Computed values

| formula | space group | observed | theory | remark | result |
|---|---|---|---|---|---|
| Bi₃NbO₇ | C222₁ | - | r2SCANh | - | E_form -1.8 eV/atom |
| WSeS | P-3m1 | - | r2SCAN+D4 | - | ρ 8.37 g/cc; signed distance to the hull of all other phases (positive above) 11 meV per atom |
| defect chalcopyrite CdAl₂S₄ | I-4 | band gap = 4.2 eV (tetragonal, approximate) | hybrid DFT (HSE06) | - | calculated energy band gap 3.9 eV |
| L10 CoNi(101) surface | - | - | DFT (r2SCAN) | - | specific surface energy 2.3 J/m² |
| SiO₂(110) surface | P-4 | SiO2 (phase not stated): mean surface energy = 0.287 J/m² | DFT (PBEsol) | may be polar | specific surface energy 1.3 J/m² |
| Pb₄TeF₆(11-26) surface | R-3m | - | r2SCAN+rVV10 | - | specific surface energy 0.4 J/m² |
| BaPt₂B₂(001) surface | I4/mmm | - | DFT-LDA | - | vacuum work function 1.9 eV |
| NaAsSe2 | Cc | - | r2SCAN+rVV10 | - | E_form -0.6 eV/atom |